Computed values

Within HSE06, SnPbTe2 [P4/nmm] (2:2 superlattice) is found to have a density of 7.221 g/cm³, an average nearest-neighbor distance ⟨d_NN⟩ of 3.182 Å, a unit-cell edge length a of 4.551 Å, a lattice parameter c of 12.91 Å, a mean nearest-neighbour (NN) distance of lead for a coordination number of 6 of 3.236 Å and a mean nearest-neighbour (NN) distance of tin for a coordination number of 6 of 3.206 Å.
Within r2SCAN, Hf4GaSn [P4/mcc] (1:1 superlattice) (remark: doubtful: two programs disagree under PBEsol) is found to have a density of 12.02 g/cm³.
LaAgPb [P63mc] was studied in PBEsol, where its density equals 9.495 g/cm³, its average nearest-neighbor distance ⟨d_NN⟩ equals 2.988 Å, its unit-cell edge length a equals 4.864 Å, its lattice parameter c equals 7.750 Å and its mean nearest-neighbour (NN) distance of lanthanum for a coordination number of 14 equals 3.488 Å.
BaPbTi2S6 [P4/mmm] (2:2 superlattice) was studied in r2SCAN, where its density equals 4.775 g/cm³, its average nearest-neighbor distance ⟨d_NN⟩ equals 2.570 Å, its unit-cell edge length a equals 4.793 Å, its lattice parameter c equals 19.15 Å, its mean nearest-neighbour (NN) distance of barium for a coordination number of 12 equals 3.410 Å and its mean nearest-neighbour (NN) distance of lead for a coordination number of 12 equals 3.370 Å.
Within PBEsol, Mn2Mo2Fe [P4/m] (1:1 superlattice) is found to have a density of 9.407 g/cm³, an average nearest-neighbor distance ⟨d_NN⟩ of 2.521 Å, a unit-cell edge length a of 6.495 Å, a lattice parameter c of 2.993 Å, a mean nearest-neighbour (NN) distance of molybdenum for a coordination number of 8 of 2.548 Å and a mean nearest-neighbour (NN) distance of manganese for a coordination number of 8 of 2.534 Å.
HgZn2SeTe2 [C222] was studied in r2SCAN, where its density equals 7.106 g/cm³, its average nearest-neighbor distance ⟨d_NN⟩ equals 2.651 Å, its unit-cell edge length a equals 4.258 Å, its b equals 7.452 Å, its lattice parameter c equals 9.802 Å and its mean nearest-neighbour (NN) distance of mercury for a coordination number of 4 equals 2.845 Å.
rock-salt MnSe was studied in r2SCAN (remark: not the ground state), where its density equals 5.437 g/cm³, its average nearest-neighbor distance ⟨d_NN⟩ equals 2.735 Å, its unit-cell edge length a equals 5.469 Å and its mean nearest-neighbour (NN) distance of manganese for a coordination number of 6 equals 2.735 Å. As measured, it has a density of 5.59 g/cm³ (cubic, 288 K) and a = 5.46 Å (NaCl type).
Within PBEsol, HfPtCo2Ni2 [P-4m2] (4:4 superlattice) is found to have a density of 13.58 g/cm³, an average nearest-neighbor distance ⟨d_NN⟩ of 2.481 Å, a unit-cell edge length a of 4.713 Å, a lattice parameter c of 13.41 Å, a mean nearest-neighbour (NN) distance of nickel for a coordination number of 6 of 2.362 Å and a mean nearest-neighbour (NN) distance of cobalt for a coordination number of 6 of 2.360 Å.
Within r2SCAN, AgAu [Pm-3m] (1:1 superlattice) is found to have a density of 14.37 g/cm³, an average nearest-neighbor distance ⟨d_NN⟩ of 2.839 Å, a unit-cell edge length a of 3.278 Å, a mean nearest-neighbour (NN) distance of gold for a coordination number of 8 of 2.839 Å and a mean nearest-neighbour (NN) distance of silver for a coordination number of 8 of 2.839 Å.
Co2Ni2In2BiSb [Pm] (1:1 superlattice) was studied in r2SCAN, where its density equals 9.488 g/cm³, its average nearest-neighbor distance ⟨d_NN⟩ equals 2.567 Å, its unit-cell edge length a equals 5.171 Å, its b equals 3.920 Å, its lattice parameter c equals 6.870 Å and its conventional unit-cell parameter β equals 90.05 deg.
Within HSE06, YBiO3 [P3m1] (1:1 superlattice) is found to have a density of 7.941 g/cm³, an average nearest-neighbor distance ⟨d_NN⟩ of 2.290 Å, a unit-cell edge length a of 3.738 Å, a lattice parameter c of 5.976 Å, a mean nearest-neighbour (NN) distance of yttrium for a coordination number of 7 of 2.375 Å and a mean nearest-neighbour (NN) distance of bismuth for a coordination number of 7 of 2.484 Å.
MnCoN2 [P-4m2] (2:2 superlattice) was studied in r2SCAN, where its density equals 6.249 g/cm³, its average nearest-neighbor distance ⟨d_NN⟩ equals 1.817 Å, its unit-cell edge length a equals 2.975 Å, its lattice parameter c equals 8.521 Å, its mean nearest-neighbour (NN) distance of cobalt for a coordination number of 4 equals 1.838 Å and its mean nearest-neighbour (NN) distance of manganese for a coordination number of 4 equals 1.821 Å.